DFT results

The etch step (*O)2SiF2 + CF4(g) → (*O)SiF3 + *OCF3 (CF4 breaking the Si-O back bond) on amorphous SiO₂ surface with 4.1 fluorine atoms per square nanometer (at the Si that starts bonded to F at 1.56, F at 1.58, O at 1.60 and O at 1.61 Å, whose 1.61 Å bond breaks, 1.45 nm² cell) was studied in RPBE//r2SCAN+rVV10 (remark: r2SCAN+rVV10 missed its lab check on barriers; one patch of a glass that a learned potential made; one site of one small amorphous model; the surface is metastable, as it has a lower form), where its intrinsic activation barrier (referenced to the adsorbed reactants) equals 3.24 eV, its ΔETS vs. isolated reactants equals 3.51 eV, its reverse barrier height equals 3.01 eV and its overall energy barrier (largest rise from any state to a later one) equals 3.51 eV.
The etch step (*C)3SiF + HF(g) → (*C)2SiF2 + *CH (HF breaking the Si-C back bond) on 4H-SiC(0001), with one F on each top Si atom (0.98 nm² cell) was studied in rev-vdW-DF2//r2SCAN+rVV10 (remark: r2SCAN+rVV10 missed its lab check on barriers; on the hexagonally stacked one of this polytype's two terraces), where its intrinsic activation barrier (referenced to the adsorbed reactants) equals 2.61 eV, its ΔETS vs. isolated reactants equals 2.53 eV and its reverse barrier height equals 1.23 eV.
Within HSE06-D3(BJ)//r2SCAN+rVV10 with a CCSD(T) cluster correction, the reaction Cl* + H* → HCl(g) (recombinative desorption) at two neighbouring atoms of a step's edge (Ge-Cl and Ge-H) on 2×1-reconstructed Si(001) with unrebonded SB steps, otherwise H-terminated (4.73 nm² cell) (remark: r2SCAN+rVV10 missed its lab check on barriers; a spin crossing wasn't calculated; a state with two lone dangling bonds may have a lower, spin-polarized form; the saddle may be that of another motion) is found to have an Ea of 2.31 eV and a ΔE‡_rev (adsorbed products) of 0.08 eV.
Within HSE06-D3(BJ)//r2SCAN+rVV10, the etch step *ZrF5 + HCl(g) → *ZrF5-Cl + H (on 1 O) (HCl splitting its H-Cl bond) on fluorinated monoclinic ZrO2(-111), with 18.0 F per nm² (1.33 nm² cell) (remark: not checked against measurements; a lower path may exist; a surface atom is also pulled from its site; the surface is metastable, as it has a lower form) is found to have an intrinsic activation barrier (referenced to the adsorbed reactants) of 1.60 eV, a ΔETS vs. isolated reactants of 1.22 eV and an overall energy barrier (largest rise from any state to a later one) of 1.60 eV.
Within HSE06-D3(BJ)//r2SCAN+rVV10 with a ωB97M-V cluster correction, the etch step (*Si)SiI3 + HCl(g) → *SiH + SiI3Cl(g) (HCl breaking the last Si-Si back bond) on Si(111), with one H on each top Si atom (1.15 nm² cell) (remark: r2SCAN+rVV10 missed its lab check on barriers; a lower path may exist) is found to have an intrinsic activation barrier (referenced to the adsorbed reactants) of 2.64 eV, a ΔETS vs. isolated reactants of 2.42 eV, a ΔE‡_rev (adsorbed products → TS) of 3.14 eV and an overall activation energy (maximum energy rise from any state to any later state, desorption included) of 2.64 eV.
Within RPBE//r2SCAN+rVV10, the reaction SbH3(g) → SbH2* + H* (dissociative adsorption) at neighbouring atoms of two dimers in one row (bare Ge and bare Ge) on bare germanium (001) wafer surface, 2×1 reconstructed (2.56 nm² cell) (remark: r2SCAN+rVV10 missed its lab check on barriers; a barrierless path may exist) is found to have a transition-state energy relative to the adsorbed state of 0.38 eV, an energy of the transition state above the separated reactants of 0.20 eV and an activation energy of the reverse reaction of 1.14 eV.
The reaction Ru(dmbd)(CO)2* + H2 → Ru(dmbd)(CO)2(H2) (which leaves the surface) on amorphous Al₂O₃ (7.2 OH/nm²) after the reaction Ru(dmbd)(CO)₃ → Ru(dmbd)(CO)₂* + CO (1.11 nm² cell) was studied in optB88-vdW//r2SCAN+rVV10 (remark: not checked against measurements; one patch of a glass that a learned potential made; the slab has a lower form), where its ΔE‡ (from the adsorbed state) equals 0.74 eV, its saddle-point energy relative to the isolated reactants equals 0.60 eV, its reaction energy from the separated reactants to the adsorbed products equals 0.21 eV, its reaction energy between isolated reactants and isolated products equals 1.11 eV and its desorption energy E_des of the gas-phase product equals 0.90 eV.
Within r2SCAN+rVV10, the reaction N-H* + RuCp2 → N-Ru(C5H5)* + CpH (RuCp2 = bis(cyclopentadienyl)ruthenium) on amorphous Si₃N₄ surface with 4.3 NH₂ nm⁻² and 4.3 NH nm⁻² (1.16 nm² cell) (remark: this method missed its lab check on barriers; its edge-sharing tetrahedra may be unusually reactive; one patch of a glass that a learned potential made; the slab has a lower form) is found to have a ΔE‡ (from the adsorbed state) of 2.57 eV and a saddle-point energy relative to the isolated reactants of 1.76 eV.
Within r2SCAN+rVV10, the reaction BuSH → SBu* + H* (by S-H scission; BuSH = butanethiol) on Ru (0001), bare (1.01 nm² cell) (remark: this method missed its lab check on barriers) is found to have a ΔE‡ (from the adsorbed state) of 0.12 eV and a saddle-point energy relative to the isolated reactants of -1.96 eV.
Within RPBE//r2SCAN+rVV10, the reaction H* + H* → H2(g) (recombinative desorption) at an adatom and the nearest rest atom (N-H and In-H) on H-passivated InN(0001) (2×2) surface with N adatoms (1.30 nm² cell) (remark: r2SCAN+rVV10 missed its lab check on barriers) is found to have an Ea of 2.54 eV and a ΔE‡_rev (adsorbed products) of 0.38 eV.
Within optB88-vdW//r2SCAN+rVV10, the reaction SiMe2(NMe2)2 → SiMe2(NMe2)* + NMe2* (SiMe2(NMe2)2 = bis(dimethylamino)dimethylsilane) on non-crystalline HfO₂ with 6.7 surface OH groups per square nanometer (1.19 nm² cell) (remark: r2SCAN+rVV10 missed its lab check on barriers; one patch of a glass that a learned potential made) is found to have a ΔE‡ (from the adsorbed state) of 1.36 eV and a saddle-point energy relative to the isolated reactants of 0.09 eV.
Within optB88-vdW//r2SCAN+rVV10, the reaction [C4H9O3P]H* + HfCl4 → [C4H9O3P]HfCl3* + HCl at a full inhibitor layer of butylphosphonic acid (bound by BuPO3H2 → PC4H10O3* + ½ H2; 5.6 per nm²) on pristine (100) surface of TiN (1.78 nm² cell) (remark: not checked against measurements; from a constrained structure, not a true saddle; its electronic state is in doubt) is found to have a ΔE‡ (from the adsorbed state) of 5.12 eV.
Within PBE0-D3(BJ) on r2SCAN+rVV10 geometries, the reaction B-N + H2 → B-H + H-N of one molecule with one B-N bond in amorphous sp²-bonded BN (at the bond with the lowest transition state found) (remark: barely checked against measurements; the glass is a bond-switching model; probably about 0.2 eV too low, to judge by coupled cluster on molecules; the H passes by way of another atom) is found to have an activation energy Ea from the lowest-energy pre-reaction state at the bond of 0.31 eV.
Within optB88-vdW//r2SCAN+rVV10, the reaction C4H10N* → C4H9N + H* at a full inhibitor layer of butylamine (bound by BuNH2 → C4H10N* + ½ H2; 6.1 per nm²) on Cu (111), bare (1.48 nm² cell) (remark: r2SCAN+rVV10 missed its lab check on layers' densities and losses) is found to have an Ea of 1.16 eV, a reaction energy excluding product desorption of 0.60 eV, a ΔE_rxn (separated products) of 1.60 eV and a desorption energy E_des of the gas-phase product of 1.00 eV.
The reaction EtOH → OEt* + H* (by O-H scission; EtOH = ethanol) on non-crystalline TiO₂ with 4.1 surface OH groups per square nanometer (1.46 nm² cell) was studied in HSE06-D3(BJ)//r2SCAN+rVV10 (remark: r2SCAN+rVV10 missed its lab check on barriers; one patch of a glass that a learned potential made; the saddle may be that of another motion), where its ΔE‡ (from the adsorbed state) equals 0.64 eV and its saddle-point energy relative to the isolated reactants equals -0.54 eV.